Simulation summary

LDA run on ZrHfS3Se in No. 6 finished: cell volume per atom = 22 Å³ per atom
optPBE-vdW run on Zn7W in No. 225 finished: cell volume per atom = 15 Å³ per atom
SevenNet-0 (machine-learned potential) run on Ag3SO4F in P-43m finished: cell volume per atom = 15 Å³ per atom
LDA run on Ga5Rh4Ru in No. 123 finished: cell volume per atom = 13 Å³ per atom
BLYP run on ditungsten nitride in No. 194, +1.6% (0001) biaxial strain finished: cell volume per atom = 13 Å³ per atom
PBEsol run on AlInP2 in No. 115, +1% (001) biaxial strain finished: cell volume per atom = 23 Å³ per atom
SOGGA11 run on Hg3CdRh2 in No. 65, +1.5% uniaxial deformation along [010] finished: cell volume per atom = 19 Å³ per atom
PBEsol run on PdPt in No. 194 finished: cell volume per atom = 15 Å³ per atom
SevenNet-0 (machine-learned potential) run on TlRh2CaSi in No. 107, pressurized to 5 GPa finished: cell volume per atom = 19 Å³ per atom
revTPSS run on AgCdIrH6 in F-43m finished: cell volume per atom = 9 Å³ per atom
r²SCAN run on TaVTi4Ga2 in I4/mmm finished: cell volume per atom = 16 Å³ per atom
PBEsol run on AlCuCo in No. 129 finished: cell volume per atom = 12 Å³ per atom